Within HSE06, a (10-10) slab of Y-Co-Ga compound YCoGa in P-62m, No. 189 (d_slab = 6.0 Å) is found to have a work function of 3.1 eV.
A (11-20) slab of Co-Ag-Cu compound Co2AgCu in R-3m, No. 166 (d_slab = 5.2 Å) was studied in r2SCAN, where its work function equals 4.3 eV.
Within r2SCAN, a (001) slab of Ti-Nb-Mo compound TiNb5Mo6 in Immm, No. 71 (d_slab = 6.8 Å) is found to have a work function of 4.7 eV.
A (100) slab of Sc-Zr-Ni compound ScZr2Ni2 in P4/mbm, No. 127 (d_slab = 7.3 Å) was studied in HSE06, where its work function equals 3.8 eV.
The (101) surface of Hf2AgZn2 in P4/mbm (10.2 Å film) was studied in r2SCAN, where its work function equals 3.8 eV.
Within PBEsol, a (101) slab of La-Pd-Zn compound La4PdZn in P4/mcc, No. 124 (d_slab = 4.7 Å) is found to have a work function of 2.9 eV.
A (100)-cut slab of Ca-Mg-Zn compound Ca3Mg2Zn2 (~11 Å thick, indexed on the ordered crystal's axes) was studied in HSE06, where its work function equals 3.2 eV.
A (0001)-cut slab of Cu-Sn compound Cu2Sn3 (thickness of about 13 Å, with substitution of the outermost Sn by Al) was studied in PBEsol, where its work function equals 4.2 eV.
Within PBEsol, a (001) slab of Y-Au-Ga compound YAu3Ga2 in C2/m, No. 12 (d_slab = 12.7 Å) is found to have a work function of 3.9 eV.
A (110) slab of ordered Ta0.5Nb0.5W in Fm-3m, No. 225 (d_slab = 11.3 Å) was studied in PBEsol, where its work function equals 4.7 eV.
A (110)-cut slab of Hf-Ru-Zn compound Hf3RuZn2 (≈9-Å-thick layer) was studied in PBEsol, where its work function equals 4.3 eV.
Within r²SCAN+D3(BJ)+SOC, the (11-20) surface of CaPtP in P-6m2 (22.1 Å film) is found to have a work function of 4.0 eV.
Within r²SCAN+SOC, a (010) slab of Hf-Ga compound Hf5Ga in Cmmm, No. 65 (d_slab = 13.1 Å) is found to have a work function of 4.1 eV.
Within BEEF-vdW, a (0001) slab of Mg-Ag compound MgAg3 in P63/mmc, No. 194 (d_slab = 9.5 Å) is found to have a work function of 4.4 eV.
Within r2SCAN, titanium-site tin in a sheet of ordered Zr0.25Ti0.75Se2 (1 of 9 replaced) is found to have a work function of 5.6 eV.
Within r2SCAN, a (001) slab of CaNi4Si2 (calcium nickel silicide) in P42/mnm, No. 136 (d_slab = 7.2 Å) is found to have a work function of 3.9 eV.